formula	case	theory	remark	result
amorphous In-Ga-Zn-O (In:Ga:Zn = 2:1:1)	Zn atom (bonded to 4 O at 1.93 to 2.16 Å), quenched structure 7, no defects	LAK on r²SCAN geometries	such values missed their lab check; a learned potential made the glass	quadrupole coupling C_Q of ⁶⁷Zn 24.8 MHz
non-crystalline In-Zn oxide of metal composition In:Zn = 1:3	Zn atom (bonded to 4 O at 1.90 to 2.05 Å) (the lower in coupling of 2 such), quenched structure 3, no defects	r²SCAN	such values missed their lab check; a learned potential made the glass	quadrupole coupling C_Q of ⁶⁷Zn -26.5 MHz; field-gradient asymmetry η 0.32
amorphous In-Ga-Zn oxide (In:Ga:Zn = 1:1:4)	Zn atom (bonded to 4 O; 2.12 Å from the defect) at an O vacancy holding two H (charge 0; as two H on metals; the missing O was bonded to 4 Zn; nearest metals Zn at 1.9 Å, Zn at 2.0 Å, Zn at 2.1 Å, Zn at 2.1 Å and Zn at 3.7 Å)	r²SCAN	such values missed their lab check; a learned potential made the glass; includes a lasting rearrangement of the glass	quadrupole coupling C_Q of ⁶⁷Zn 19.2 MHz; field-gradient asymmetry η 0.62
amorphous In-Ga-Zn-O (In:Ga:Zn = 5:1:6)	Zn atom (bonded to 3 O at 1.89 to 1.92 Å), quenched structure 1, no defects	r²SCAN	such values missed their lab check; a learned potential made the glass	quadrupole coupling C_Q of ⁶⁷Zn 50.1 MHz; field-gradient asymmetry η 0.39
non-crystalline In-Zn oxide of metal composition In:Zn = 1:5	Zn atom (bonded to 4 O; 1.91 Å from the defect) at an O vacancy holding one H (charge +1; as H on metal; the missing O was bonded to 4 Zn; nearest metals Zn at 1.9 Å, Zn at 2.0 Å, Zn at 2.0 Å, Zn at 2.8 Å and Zn at 3.1 Å)	r²SCAN	such values missed their lab check; a learned potential made the glass; the sign means little, as η is near 1	quadrupole coupling C_Q of ⁶⁷Zn 15.4 MHz; field-gradient asymmetry η 0.94
amorphous InGaZnO4 of low density (5.53 g/cm³)	Zn atom (bonded to 4 O at 1.92 to 2.09 Å), defect-free, quenched sample 3	r²SCAN with semicore states	such values missed their lab check; a learned potential made the glass	quadrupole coupling C_Q of ⁶⁷Zn 23.9 MHz
amorphous In-Ga-Zn-O (In:Ga:Zn = 1:3:6)	Zn atom (bonded to 4 O at 1.85 to 2.25 Å), quenched structure 3, no defects	r²SCAN	such values missed their lab check; a learned potential made the glass; the sign means little, as η is near 1	quadrupole coupling C_Q of ⁶⁷Zn -36.7 MHz; field-gradient asymmetry η 0.91
amorphous In-Ga-Zn-O (In:Ga:Zn = 1:3:2)	Zn atom (bonded to 4 O; 3.38 Å from the defect) at interstitial H (charge -1; as a hydroxyl; nearest metals Ga at 2.4 Å, Zn at 2.6 Å, In at 2.9 Å, Zn at 3.0 Å and Zn at 3.0 Å)	LAK on r²SCAN geometries	such values missed their lab check; a learned potential made the glass; metals trap two of the electrons, and in HSE06 such forms are almost never as stable as charge +1; includes a lasting rearrangement of the glass	quadrupole coupling C_Q of ⁶⁷Zn 25.2 MHz
amorphous In-Ga-Zn oxide (In:Ga:Zn = 2:1:3)	Zn atom (bonded to 4 O; 3.52 Å from the defect) at an O vacancy (charge +2; the missing O was bonded to 1 In, 1 Ga and 2 Zn; nearest metals Zn at 2.1 Å, Zn at 2.2 Å, In at 2.4 Å, Ga at 2.5 Å and In at 3.0 Å)	r²SCAN	such values missed their lab check; a learned potential made the glass	quadrupole coupling C_Q of ⁶⁷Zn -5.2 MHz; field-gradient asymmetry η 0.62
amorphous In-Ga-Zn-O (In:Ga:Zn = 1:1:2)	Zn atom (bonded to 4 O and 1 H; to 4 O without the defect; 1.85 Å from the defect) at interstitial H (charge -1; as H on metal; nearest metals Zn at 1.6 Å, Zn at 1.9 Å, Zn at 2.6 Å, Ga at 2.8 Å and Zn at 3.2 Å)	r²SCAN	such values missed their lab check; a learned potential made the glass; usually not the lowest form at this charge	quadrupole coupling C_Q of ⁶⁷Zn 14.8 MHz; field-gradient asymmetry η 0.82
non-crystalline Ga-Zn oxide of metal composition Ga:Zn = 1:5	Zn atom (bonded to 4 O; 3.26 Å from the defect) at an O vacancy holding two H (charge +2; as one H on metal and a hydroxyl; the missing O was bonded to 2 Ga and 1 Zn; nearest metals Ga at 1.4 Å, Zn at 1.9 Å, Ga at 2.3 Å, Zn at 3.6 Å and Zn at 3.6 Å)	LAK on r²SCAN geometries	such values missed their lab check; a learned potential made the glass; includes a lasting rearrangement of the glass	quadrupole coupling C_Q of ⁶⁷Zn 23.7 MHz
amorphous In-Ga-Zn-O (In:Ga:Zn = 5:1:3)	Zn atom (bonded to 4 O at 1.90 to 2.02 Å), quenched structure 3, no defects	r²SCAN	such values missed their lab check; a learned potential made the glass	quadrupole coupling C_Q of ⁶⁷Zn 22.5 MHz; field-gradient asymmetry η 0.26
amorphous In-Ga-Zn-O (In:Ga:Zn = 3:1:2)	Zn atom (bonded to 4 O at 1.86 to 2.05 Å), quenched structure 5, no defects	HSE06 on r²SCAN geometries	such values missed their lab check; a learned potential made the glass	quadrupole coupling C_Q of ⁶⁷Zn -27.5 MHz
amorphous In-Ga-Zn oxide (In:Ga:Zn = 2:2:1)	Zn atom (bonded to 4 O at 1.90 to 2.13 Å), defect-free, quenched sample 5	LAK on r²SCAN geometries	such values missed their lab check; a learned potential made the glass	quadrupole coupling C_Q of ⁶⁷Zn -34.2 MHz
amorphous In-Ga-Zn-O (In:Ga:Zn = 3:1:1)	Zn atom (bonded to 4 O; to 5 O without the defect; 2.57 Å from the defect) at an O vacancy holding one H (charge -1; as H on metal; the missing O was bonded to 2 In and 1 Zn; nearest metals In at 1.6 Å, In at 2.1 Å, In at 2.2 Å, Zn at 2.6 Å and Zn at 3.1 Å)	r²SCAN	such values missed their lab check; a learned potential made the glass; it may ionize in a larger cell; metals trap two of the electrons, and in HSE06 such forms are almost never as stable as charge +1; the sign means little, as η is near 1	quadrupole coupling C_Q of ⁶⁷Zn -23.1 MHz; field-gradient asymmetry η 0.93
amorphous In-Ga-Zn-O (In:Ga:Zn = 2:1:2)	Zn atom (bonded to 4 O at 1.95 to 2.09 Å), quenched structure 3, no defects	LAK on r²SCAN geometries	such values missed their lab check; a learned potential made the glass; the sign means little, as η is near 1	quadrupole coupling C_Q of ⁶⁷Zn 18.7 MHz
amorphous In-Ga-Zn-O (In:Ga:Zn = 4:2:3)	Zn atom (bonded to 3 O; 3.50 Å from the defect) at an O vacancy holding one H (charge +1; as H on metal; the missing O was bonded to 2 In and 2 Zn; nearest metals Zn at 1.8 Å, Zn at 1.9 Å, In at 2.0 Å, In at 2.6 Å and In at 3.7 Å)	HSE06 on r²SCAN geometries	such values missed their lab check; a learned potential made the glass	quadrupole coupling C_Q of ⁶⁷Zn 48.4 MHz
amorphous In-Ga-Zn-O (In:Ga:Zn = 1:4:1)	Zn atom (bonded to 5 O at 1.99 to 2.32 Å), quenched structure 1, no defects	r²SCAN with semicore states	such values missed their lab check; a learned potential made the glass	quadrupole coupling C_Q of ⁶⁷Zn -12.0 MHz
non-crystalline Ga-Zn oxide of metal composition Ga:Zn = 1:1	Zn atom (bonded to 5 O; 3.99 Å from the defect) at an O vacancy holding one H (charge -1; as H on metal; the missing O was bonded to 2 Ga and 2 Zn; nearest metals Ga at 1.3 Å, Zn at 1.8 Å, Zn at 2.1 Å, Zn at 3.2 Å and Zn at 3.4 Å)	LAK on r²SCAN geometries	such values missed their lab check; a learned potential made the glass; metals trap two of the electrons, and in HSE06 such forms are almost never as stable as charge +1	quadrupole coupling C_Q of ⁶⁷Zn 15.9 MHz
non-crystalline In-Zn oxide of metal composition In:Zn = 1:2	Zn atom (bonded to 4 O; to 5 O without the defect; 2.43 Å from the defect) at an O vacancy (charge +2; the missing O was bonded to 3 In and 2 Zn; nearest metals Zn at 2.2 Å, In at 2.4 Å, In at 2.4 Å, Zn at 2.4 Å and In at 2.6 Å)	HSE06 on r²SCAN geometries	such values missed their lab check; a learned potential made the glass	quadrupole coupling C_Q of ⁶⁷Zn 20.5 MHz